First-principles data

## aqueous cleavage of the Si-N bond of Si(NHSiH3)2F-NHSiH3 (a cluster model of silicon nitride) by H2O2 (keeping its O-O bond), 3 additional explicit water molecules, 1 M etchant, associative mechanism
r²SCAN-D4/SMD//B3LYP-D4 results
remark: this method missed its lab check; ωB97M-V's Si-N barriers are far below those from measured etch rates
Δ‡G at 25 °C (greatest increase from the reactants or any preceding local minimum): 51.7 kJ/mol
log10 of the per-bond transition state theory rate in s⁻¹ at 25 °C in 1 M etchant: 3.7

## a-Si$_3$N$_4$ slab terminated by NH$_2$ (4.3 nm⁻²) and NH (4.3 nm⁻²), reaction C2H7ClNSi* + H* → C2H8ClNSi at a full inhibitor layer of dichlorodimethylsilane (bound by SiMe2Cl2 + H* → SiC2H6Cl* + HCl; 2.6 per nm²), 1.16 nm² of surface per supercell
transition-state theory on r²SCAN+rVV10 results
remark: this method missed its lab check on layers' densities and losses; its edge-sharing tetrahedra may be unusually reactive; one patch of a glass that a learned potential made; the adsorbed product is no minimum; the loss may only thin the layer; the products lie above the transition state; the slab has a lower form
log10(net TOF / s⁻¹) at 150 °C, without competing reactions: -21.2
log10(net TOF / s⁻¹) at 250 °C, without competing reactions: -13.5
log10(net TOF / s⁻¹) at 350 °C, without competing reactions: -8.3
log10(net TOF / s⁻¹) at 450 °C, without competing reactions: -4.6